the reaction HI* + O* → OH* + I* on Si-terminated ZrSi2(021) (axes c < a < b) was studied in optB88-vdW//rev-vdW-DF2 (remark: not checked against measurements), where its reaction energy (each species adsorbed separately) equals -1.25 eV. Within r²SCAN+rVV10//rev-vdW-DF2, the surface step CH3CH2OH* + F* → CH3CH2O* + HF* on an Rh(111) slab carrying 9.9 preadsorbed F atoms per nm² (1.01 nm² cell) (remark: not checked against measurements; an adsorbed state may be short-lived; the slab's lower magnetic state isn't used) is found to have a reaction energy (each species adsorbed separately) of -0.45 eV.